With r2SCAN+rVV10, we obtain for stibnite Sb2S3 (Pnma) a net magnetic moment μ of 0.00 μ_B/atom.
With r²SCAN, we obtain for intermetallic MnFe6Co5 (Cmmm, orthorhombic) a net magnetic moment μ of 2.44 μ_B/atom.
With r²SCAN, we obtain for CaMgF4 (calcium magnesium fluoride) (P2/c, monoclinic) a net magnetic moment μ of 0.00 μ_B/atom.
Calculations on K2Na4Be2O5 (P42/mnm) with r²SCAN yield a net magnetic moment μ of 0.00 μ_B/atom.
With r²SCAN, we obtain for ErPdGa5 (P4/mmm) (remark: 4f moments left out) a net magnetic moment μ of 0.00 μ_B/atom.
With r²SCAN, we obtain for Sc2Cr3Si4 (scandium chromium silicide) (P41212, tetragonal) a net magnetic moment μ of 0.00 μ_B/atom.
With r²SCAN, we obtain for SrCu2GeS4 (I-42m) a net magnetic moment μ of 0.00 μ_B/atom.
With r²SCAN, we obtain for KLi2FeO3 (potassium lithium iron oxide) (Cmcm, orthorhombic) a net magnetic moment μ of 0.00 μ_B/atom.
With r²SCAN, we obtain for intermetallic AgZn2Al (R-3m, rhombohedral) a net magnetic moment μ of 0.00 μ_B/atom.
Calculations on Mg2AlCr3S8 (magnesium aluminum chromium sulfide) (R-3m, rhombohedral) with r²SCAN yield a net magnetic moment μ of 0.00 μ_B/atom.
Calculations on Ni5O4(AsO4)2 (P-1) with r²SCAN (remark: the magnetic order is undecided) yield a net magnetic moment μ of 0.06 μ_B/atom.
With r2SCAN+U, we obtain for layered Li2MnO3 (remark: the magnetic order is undecided) a net magnetic moment μ of 0.00 μ_B/atom.
Calculations on La2Ni2Ge (Immm) with r²SCAN yield a net magnetic moment μ of 0.00 μ_B/atom.
With r²SCAN, we obtain for intermetallic PdPt3 (I4/mmm, tetragonal) a net magnetic moment μ of 0.36 μ_B/atom.
Calculations on intermetallic Sc6Ni2Pd (Immm, orthorhombic) with r²SCAN yield a net magnetic moment μ of 0.00 μ_B/atom.
With r2SCAN+rVV10, we obtain for defect chalcopyrite ZnIn2Se4 a net magnetic moment μ of 0.00 μ_B/atom.
With r²SCAN, we obtain for Cd1 P2 Si1 (I-42d, tetragonal) a net magnetic moment μ of 0.00 μ_B/atom.
With r²SCAN, we obtain for AgHg4 (Im-3m) a net magnetic moment μ of 0.00 μ_B/atom.
With r²SCAN, we obtain for HgBeS2 (I-42d) a net magnetic moment μ of 0.00 μ_B/atom.
With HSE, we obtain for Mg3WO6 (magnesium tungsten oxide) (R3, rhombohedral) a net magnetic moment μ of 0.00 μ_B/atom.
Calculations on c-BAs with r²SCAN yield a net magnetic moment μ of 0.00 μ_B/atom.
Calculations on Ta2Cr3B4 (P21/c) with r²SCAN yield a net magnetic moment μ of 0.00 μ_B/atom.
Calculations on Ca3Ag2Zn2P4 (calcium silver zinc phosphide) (P-3m1, trigonal) with r²SCAN yield a net magnetic moment μ of 0.00 μ_B/atom.
Calculations on intermetallic Li2PtAl (F-43m, cubic) with r²SCAN yield a net magnetic moment μ of 0.00 μ_B/atom.